Computed values

Ruddlesden-Popper Fe2Sr3O6, O_{i} by r²SCAN → binding energy of an extra oxygen atom to the host lattice 1.04 eV, V(host + one O atom) − V(host) 0.7 Å³, Δμ_tot of the cell upon incorporation of a single O atom 0.00 Bohr magnetons, magnitude of ΔV on incorporation of one O atom 0.7 Å³
Hf2MnIr [Amm2], interstitial O by r²SCAN → binding energy of an extra oxygen atom to the host lattice 4.37 eV, V(host + one O atom) − V(host) 4.2 Å³, Δμ_tot of the cell upon incorporation of a single O atom -0.09 Bohr magnetons